First-principles data

optB86b-vdW predicts that Ta6PdRhPt4 [I4/mmm] has an electronic density of states near the Fermi level (within about 0.4 eV) of 0.642 states/eV per atom.